Computed values

crystal  symmetry  system  theory  result
NaAgF6  R-3  +2% uniaxial strain along [1-100]  PBEsol  calculated E_g 1.66 eV
zinc indium selenide  P4̄2m  -  TASK  m_h* (harmonic average over directions) 0.428 m₀